First-principles data

compound; symmetry; theory; volume of the MLFF-optimized structure without DFT optimization [Å^3/atom]; MLIP formation energy (MLIP-relaxed structure, no DFT relaxation) [eV atom⁻¹]; ML-potential decomposition energy (negative if stable, structure relaxed by the potential and not by DFT) [meV atom⁻¹]
Ni31B30; P1; a learned potential, on a structure that the potential relaxed and DFT didn't; 8.09; -0.159; 85
MgSiB₃; P3̄m1; a learned potential, on a structure that the potential relaxed and DFT didn't; 11.61; 0.007; 149
Ga3Ti8N6; P-6m2; a learned potential, on a structure that the potential relaxed and DFT didn't; 11.56; -1.437; 8
TaNi₅Se₂; I4/mmm; a learned potential, on a structure that the potential relaxed and DFT didn't; 14.83; -0.354; 25
CoSi₄; I4₁/amd; a learned potential, on a structure that the potential relaxed and DFT didn't; 13.93; -0.084; 151
Ni₃AgBi₄; P6₃/mmc; a learned potential, on a structure that the potential relaxed and DFT didn't; 20.53; 0.026; 48
La₄IrCd₆Sn₆; Im3̄m; a learned potential, on a structure that the potential relaxed and DFT didn't; 24.31; -0.573; 22
Sr₇ZnPd₈F₄₈; P1̄; a learned potential, on a structure that the potential relaxed and DFT didn't; 14.23; -2.326; 37